Calculated properties

1. Bi<sub>7</sub>InSb<sub>8</sub>O<sub>32</sub> (No. 5): r2SCAN volume 13.3 Å³/atom
2. Ba<sub>3</sub>Sb<sub>2</sub>O<sub>8</sub> (No. 166): r2SCAN volume 17.6 Å³/atom
3. Hf<sub>2</sub>Al (No. 140), (201) facet: r2SCAN surface energy 2.09 J/m2
4. TlBSe<sub>3</sub> (No. 9): r2SCAN+rVV10 shear modulus 13 GPa, Young's modulus 34 GPa
5. HfMn2 (P63/mmc): r2SCAN bulk modulus 93 GPa
6. Ti<sub>3</sub>SnO<sub>8</sub> (No. 3): a fit to the RPA's screening (on r2SCAN's bands) inverse range of the screening 1.45 Å⁻¹
7. orthorhombic perovskite calcium titanate, (100) facet: HSE06, as a correction to r2SCAN+rVV10 (remark: about 0.3 eV less on a face of like energy) ionisation energy by HSE06 7.56 eV, electron affinity by HSE06 3.62 eV
8. Ba3TaAs3O (Pnma), Fe on Ta's site: the study of a defect (r2SCAN+rVV10, against HSE06's band edges) defect's formation energy in mid-gap, under the growth that favours it 1.84 eV, defect's formation energy in mid-gap on its cheapest site, under the growth that favours it 1.84 eV
9. defect chalcopyrite cadmium indium telluride: r2SCAN+rVV10 elongation of the equilibrium shape 1.07, flatness of the equilibrium shape 1, share of the equilibrium shape on its main form of face 46 %, mean surface energy of the equilibrium shape 0.49 J/m², formation energy of a 5 nm particle -0.338 eV per atom, sphericity of the equilibrium shape 0.95
10. La<sub>5</sub>RuPb<sub>3</sub> (No. 193): r2SCAN calculated band gap 0.00 eV
11. V<sub>2</sub>RuPt (No. 65): r2SCAN elongation of the equilibrium shape 1, flatness of the equilibrium shape 1.02, mean surface energy of the equilibrium shape 2.608 J/m², formation energy of a 5 nm particle -0.178 eV per atom, sphericity of the equilibrium shape 0.95
12. ZnSiBiSb (No. 160), (11-20) facet: r2SCAN+rVV10 surface energy 0.47 J/m2
13. TlAlI<sub>4</sub> (No. 14): r2SCAN+rVV10 density 4.95 g/cm³, energy above competing phases -53 meV/atom, cohesive energy 2.77 eV/atom
14. HfZr<sub>4</sub>N (No. 15): r2SCAN volume 19.9 Å³/atom
15. tetragonal yttrium dicarbide: PBEsol energy of formation -0.22 eV/atom; vs experiment: formation enthalpy = -105 kJ/mol, or -0.3628 eV/atom (298 K, solid-state galvanic cell)
16. HgCd2S3 (Cc), Li on Cd's site: the study of a defect (r2SCAN+rVV10, against HSE06's band edges) defect's formation energy in mid-gap, under the growth that favours it 0.43 eV
17. Ca6Zn2O (P21/c): r2SCAN+rVV10 volume 27.0 Å³/atom
18. InGaSiTeSe (No. 156): r2SCAN density 4.83 g/cm³, energy above competing phases 38 meV/atom, cohesive energy 3.37 eV/atom
19. ZrAsTe (No. 71), (011) facet: r2SCAN+rVV10 surface energy 0.54 J/m2
20. BaV4O9 (P2/c), neutral V vacancy: r2SCAN+U change of the net moment by a vacancy 1 μB
21. YGaTeO<sub>6</sub> (No. 163), neutral missing oxygen atom: r2SCAN change of the net moment by a vacancy 0.00 μB
22. CdRu<sub>15</sub>C<sub>64</sub>O<sub>64</sub> (No. 12): r2SCAN+rVV10 density 2.56 g/cm³, energy above competing phases 265 meV/atom, cohesive energy 6.07 eV/atom
23. ordered Sc<sub>0.25</sub>Al<sub>0.75</sub>N (No. 8): HSE06 calculated band gap 5.03 eV
24. Zn2Ni9O13 (C2/m): r2SCAN (remark: the magnetic order is undecided) largest atomic moment 1.60 μB, magnetisation 0.00 T, size of the spin polarisation at Fermi level 0.00 %, lead of parallel spins over the best other order -56 meV per magnetic atom